DFT results

r2SCAN meta-GGA run on amorphous form of InGaZnO4, O atom (bonded to 2 In, 1 Ga and 1 Zn; 2.78 Å from the defect) at an O vacancy holding one H (charge +1; as H on metal; the missing O was bonded to 3 In and 1 Zn; nearest metals Zn at 1.8 Å, In at 2.2 Å, In at 2.3 Å, In at 2.5 Å and Zn at 3.0 Å) (remark: such values missed their lab check; a learned potential made the glass) finished: nuclear quadrupole coupling constant C_Q of ¹⁷O = 1.88 MHz, quadrupolar asymmetry = 0.41